DFT results

| crystal | symmetry | case | functional | calculated VBM–CBM gap [eV] |
|---|---|---|---|---|
| LuLiTe₂ | R3̄m | (112̄0) face, 18.9-Å-thick slab | HISS+SOC | 1.8 |
| Y6RuRh5 | Cmmm | (010) surface, 21.5 Å film | r2SCAN | 0.0 |
| SnCd₂S₂Se | P3m1 | - | HSE06 | 0.4 |
| AgCo₅Ti₄ | P4/mmm | (110) face, 8.4-Å-thick slab | PBEsol | 0.0 |